Simulation summary

At the r2SCAN level, Tl2Zn3Se4 (Ibam) shows an enthalpy of formation of -0.67 eV per atom.
According to r2SCAN+rVV10, Zr2TiSe2 (I4/mmm) has an enthalpy of formation of -1.19 eV per atom.
According to r2SCAN, Ca15Ge8SiO32 (P1) has an enthalpy of formation of -2.76 eV per atom.
According to r2SCAN+rVV10, AlSbTe3 (R3m) has an enthalpy of formation of -0.27 eV per atom.
According to r2SCAN, YScN2 (Fd-3m) has an enthalpy of formation of -2.01 eV per atom.
According to r2SCAN+rVV10, BaCd4Al12TeSe8S12 (Fmm2) has an enthalpy of formation of -1.10 eV per atom.
At the r2SCAN+U level, CsLiCu2Si4O12 (C2/m) shows an enthalpy of formation of -2.37 eV per atom.
At the r2SCAN level, Al3Mo8N16 (R-3m) shows an enthalpy of formation of -0.69 eV per atom.
According to r2SCAN+rVV10, Y3ScO4(O2)2 (C2/m) has an enthalpy of formation of -3.19 eV per atom.
At the r2SCAN+U level, FeTi2TaO8 (Pmma) shows an enthalpy of formation of -2.90 eV per atom.
At the r2SCAN+rVV10 level, CsBa3(CN2)(N3)F4 (P21212) shows an enthalpy of formation of -2.11 eV per atom.
At the r2SCAN+rVV10 level, Ag2CdSnSe3S (Cm) shows an enthalpy of formation of -0.39 eV per atom.
At the r2SCAN+rVV10 level, RhSbS (P213) shows an enthalpy of formation of -0.69 eV per atom.
According to r2SCAN, LiAl3 (P63/mmc) has an enthalpy of formation of -0.06 eV per atom.
According to r2SCAN, SrY2ZrN4 (Cmmm) has an enthalpy of formation of -1.74 eV per atom.
At the r2SCAN+rVV10 level, HgZn3O4 (P21) shows an enthalpy of formation of -1.30 eV per atom.
According to r2SCAN, Ag2SiTe3 (Cc) has an enthalpy of formation of -0.10 eV per atom.
According to r2SCAN+rVV10, Bi15MoSb16Te48 (Cm) has an enthalpy of formation of -0.19 eV per atom.
According to r2SCAN, HgHf2S4 (P-3m1) has an enthalpy of formation of -1.53 eV per atom.
At the r2SCAN level, CaSc2O (P4/nmm) shows an enthalpy of formation of -1.55 eV per atom.
According to HSE06, Ca4ScGa3O10 (P21/c) has an enthalpy of formation of -2.70 eV per atom.
At the optB86b-vdW level, CuTiS2 (R3m) shows an enthalpy of formation of -1.04 eV per atom.
According to r2SCAN+rVV10, BaRh2Bi2 (P21/m) has an enthalpy of formation of -0.52 eV per atom.
At the r2SCAN level, Ti2CuHg (P4/nmm) shows an enthalpy of formation of -0.10 eV per atom.